Ca2 In1 Pd2 (No. 15) | DFT-r2SCAN | In quadrupolar coupling constant CQ (absolute value): 129 MHz | frequency of the uppermost In NQR line: 21.5 MHz
Ni1 Sb1 Zr1 (No. 62) | DFT-r2SCAN | Ni quadrupolar coupling constant CQ (absolute value): 6.63 MHz | frequency of the uppermost Ni NQR line: 3.51 MHz | EFG tensor eigenvalue Vzz for Sb: 9.26 ×10²¹ V/m² | EFG asymmetry parameter η at the Sb site: 0.13 | Sb quadrupolar coupling constant CQ (absolute value): 122 MHz | frequency of the uppermost Sb NQR line: 36.3 MHz
K2 La2 O10 Ti3 (No. 139) | DFT-r2SCAN | La quadrupolar coupling constant CQ (absolute value): 9.56 MHz | frequency of the uppermost La NQR line: 2.05 MHz
Co1 F6 Ni1 Sr1 (No. 163) | r²SCAN+U | Ni quadrupolar coupling constant CQ (absolute value): 0.728 MHz | frequency of the uppermost Ni NQR line: 0.364 MHz | EFG tensor eigenvalue Vzz for Co: 9.78 ×10²¹ V/m² | EFG asymmetry parameter η at the Co site: 0.00 | Co quadrupolar coupling constant CQ (absolute value): 99.3 MHz | frequency of the uppermost Co NQR line: 21.3 MHz